Task: estimate the mBEEF result for TaNb3S8 in R-3m (remark: doubtful: it includes the strain energy of another functional's geometry).
Answer: TaS2–NbS2 mixing energy (R-3m endmembers as reference) -2.297 meV per atom